First-principles data

formula	theory	remark	activation barrier relative to the adsorbed reactant [eV]
cyclo[CH(O)CH2CH2CHCHCH]* + * → cyclo[CCH(O)CH2CH2CHCH]* + H* over Ru(10-11)	rev-vdW-DF2	this method missed its lab check	0.32
surface reaction CH2CHCHCH2O_ads → CH2CHCHCHO_ads + H_ads on single-crystal Ir(211)	RPBE//rev-vdW-DF2	-	0.85
fragmentation of adsorbed CHCCH into CHC and CH adspecies on Si-terminated CoSi2(111)	rev-vdW-DF2	this method missed its lab check	1.33
the reaction Mo((CH3)3CN)(N(CH3)2)2* → Mo((CH3)3CN)(N(CH3)2)* + N(CH3)2* on Mo(111)	RPBE//rev-vdW-DF2	-	0.52